Simulation summary

Al4NP2As (space group Pmm2) was studied in GGA-PBEsol, where its average volume per atom equals 18 Å³/atom.
CuCrS2 (space group P63/mmc) was studied in r²SCAN, where its m_e* equals 0.48 m₀.
BePb4SSe4 (space group I4/m) was studied in r²SCAN, where its average volume per atom equals 26 Å³/atom.
Mg2Ti2Ir2InAl (space group P-4m2) (+1% biaxial strain in the (001) plane) was studied in HSE06, where its lattice parameter a equals 4.478 Å, its c equals 6.272 Å, its crystal density equals 8.855 g/cc, its average nearest-neighbor distance ⟨d_NN⟩ equals 2.707 Å, its shortest Ti–neighbor distance in the first coordination shell equals 2.680 Å and its maximum first-shell bond length around titanium equals 3.166 Å.
CsHg (space group P-1) was studied in HSE06, where its Θ_D (elastic) equals 59.04 K.
NaHf2N3 (space group P-3m1) was studied in HSE06, where its m_e* equals 0.61 m₀.
Ti6MnCo (space group Fmmm) was studied in LDA, where its computed energy gap equals 0.0 eV.
rocksaline MgWN2 (+1% biaxial strain in the (0001) plane) was studied in HSE06, where its computed minimum direct band gap equals 2.398 eV, its directionally averaged hole effective mass (harmonic mean) equals 0.350 m₀, its E(ε) − E(0) equals 4.645 meV atom⁻¹ and its average in-plane stress (tensile positive) equals 7.682 GPa.